Simulation summary

According to DFT-r2SCAN, monoclinic strontium aluminum arsenide Sr$_{3}$Al$_{2}$As$_{4}$ (C2/c, No. 15) ((100) biaxial strain, ε = +0.75%) has a min. optical phonon freq. at Γ (imag. as negative) of 55.22 cm-1, a mean electronic dielectric constant ε$_{∞}$ of 7.975 and a static refractive index n(0) averaged over directions of 2.824.

According to MACE-MPA-0+D3(BJ) (machine-learned potential), triclinic Ca$_{2}$Zn$_{3}$CdSe$_{4}$Te$_{2}$ (P1, No. 1) has a min. optical phonon freq. at Γ (imag. as negative) of 45.00 cm-1.

At the DFT-PBEsol level, hcp Hf (P63/mmc) (+1% biaxial strain in the (10-10) plane) shows a min. optical phonon freq. at Γ (imag. as negative) of 77.14 cm-1, an electron-phonon coupling strength λ of 0.423 and a mean free path l$_{e}$ of conduction electrons at 300 K of 4.829 nm. Experiment gives unstrained Hf (P63/mmc) an electron–phonon coupling constant of 0.34 (by McMillan's formula, from Tc and Debye temperature, mu* = 0.13).

At the DFT-HSE06 level, OsIr7 (Fm-3m) shows a min. optical phonon freq. at Γ (imag. as negative) of 113.2 cm-1.